Co cluster of 2 atoms on θ-TaN(0001) with the next N layer fully replaced by NH, lowest form found, unreacted with the surface; RPBE (remark: the same calculation in r2SCAN+rVV10 missed its lab check; rests on an intact structure that is metastable against reacting with the surface; an idealized termination); energy gain per atom on clustering of isolated adatoms (positive if clustering is favourable): 0.03 eV; single-atom removal energy, referenced to an isolated adatom on the surface: 0.06 eV; formation energy per atom with respect to bulk metal: 2.32 eV; binding energy per atom relative to free atoms (positive = bound): 2.03 eV
Ir_2 cluster on the clean W-terminated WC(0001) surface, lowest form found, unreacted with the surface; r²SCAN+rVV10 (remark: this method missed its lab check); energy gain per atom on clustering of isolated adatoms (positive if clustering is favourable): 0.01 eV; single-atom removal energy, referenced to an isolated adatom on the surface: 0.03 eV; formation energy per atom with respect to bulk metal: 0.23 eV; binding energy per atom relative to free atoms (positive = bound): 7.35 eV
Al_6 on clean GaN(101̄0), lowest form found, unreacted with the surface; r²SCAN+rVV10 (remark: this method missed its lab check; a larger cell may hold a lower, longer shape; the flat form isn't level); energy gain per atom on clustering of isolated adatoms (positive if clustering is favourable): 0.66 eV; single-atom removal energy, referenced to an isolated adatom on the surface: 0.73 eV; formation energy per atom with respect to bulk metal: -0.01 eV; binding energy per atom relative to free atoms (positive = bound): 3.75 eV; fragmentation energy, N → 4 + 2 atoms, both fragments adsorbed: 0.98 eV; fragmentation energy, N → 3 + 3 atoms, both fragments adsorbed: 1.42 eV
3-atom Rh cluster on the Ag(111) surface, lowest form found, unreacted with the surface; r²SCAN+rVV10 (remark: this method missed its lab check); energy gain per atom on clustering of isolated adatoms (positive if clustering is favourable): 0.99 eV; single-atom removal energy, referenced to an isolated adatom on the surface: 1.60 eV; formation energy per atom with respect to bulk metal: 2.02 eV; binding energy per atom relative to free atoms (positive = bound): 3.77 eV
a 2-atom W cluster on TiN(111), with a full layer of O in the places of the next N, and H on one O in three, lowest form found, unreacted with the surface; r²SCAN+rVV10 (remark: this method missed its lab check; rests on an intact structure that is metastable against reacting with the surface; an idealized termination); energy gain per atom on clustering of isolated adatoms (positive if clustering is favourable): 0.76 eV; single-atom removal energy, referenced to an isolated adatom on the surface: 1.52 eV; formation energy per atom with respect to bulk metal: 5.08 eV; binding energy per atom relative to free atoms (positive = bound): 3.28 eV
6-atom W cluster on the Cu(100) surface, lowest form found, unreacted with the surface; r²SCAN+rVV10 (remark: this method missed its lab check; rests on an intact structure that is metastable against reacting with the surface); energy gain per atom on clustering of isolated adatoms (positive if clustering is favourable): 2.47 eV; single-atom removal energy, referenced to an isolated adatom on the surface: 2.78 eV; formation energy per atom with respect to bulk metal: 2.35 eV; binding energy per atom relative to free atoms (positive = bound): 6.00 eV; fragmentation energy, N → 4 + 2 atoms, both fragments adsorbed: 2.38 eV; fragmentation energy, N → 3 + 3 atoms, both fragments adsorbed: 2.84 eV
3-atom In cluster on bare NiSi(010), in the setting Pnma, whose b is the shortest axis, lowest form found, unreacted with the surface; r²SCAN+rVV10 (remark: this method missed its lab check; the thin slab distorts; the surface is metastable, as it has a lower form); energy gain per atom on clustering of isolated adatoms (positive if clustering is favourable): -0.08 eV; single-atom removal energy, referenced to an isolated adatom on the surface: -0.10 eV; binding energy per atom relative to free atoms (positive = bound): 3.39 eV
6-atom Bi cluster on the bare m-HfO₂(1̄11) surface, lowest form found, unreacted with the surface; rev-vdW-DF2 (remark: the same calculation in r2SCAN+rVV10 missed its lab check); energy gain per atom on clustering of isolated adatoms (positive if clustering is favourable): 1.39 eV; single-atom removal energy, referenced to an isolated adatom on the surface: 1.73 eV; binding energy per atom relative to free atoms (positive = bound): 2.46 eV; fragmentation energy, N → 4 + 2 atoms, both fragments adsorbed: 0.67 eV; fragmentation energy, N → 3 + 3 atoms, both fragments adsorbed: 1.00 eV